InAs (F-43m) at a substitutional C doping level of 6.6×10²⁰ cm⁻³ (In-site dopant fraction x = 3.7%), ordered doping with neutral centers, lattice parameters constrained to undoped r2SCAN+rVV10 values, excluding spin-orbit coupling
functional: r²SCAN
remark: not checked against measurements; its carriers are neither clearly free nor bound; the conduction band edge is ill-defined
doping-induced shift of the lowest level of the split conduction band edge: -0.676 eV
fraction of conduction-band-edge spectral weight in the lowest of the split levels: 51 %
doping-induced shift of the second-lowest level of the split conduction band edge: 0.532 eV
spectral weight of the second-lowest level of the split conduction band edge: 45 %